Computed values

Q: What does PBEsol give for Ga3PAs2 [Pmm2, no. 25] (+3% equibiaxial strain in (100)) (remark: doubtful: the gap is so narrow that the bands may be inverted)?
A: The conduction-band effective mass is 0.03 m_0.

Task: estimate the PBE result for ZrC2O6 [C222] (remark: doubtful).
Answer: conduction-band effective mass 1.81 m_0